Within PBEsol on rescaled r2SCAN geometries, the Si-P pair (Si on Cu's site and P on Cu's site) in Cu (space group Fm-3m) (108-site supercell, 3.70 Å apart, on lattice sites 3.57 Å apart, sharing 4 host neighbours) (remark: the same calculation in r2SCAN missed its lab check on indium's pairs in Cu and Ag; may not be converged with the k-mesh) is found to have a binding energy (positive for attraction) of -0.024 eV.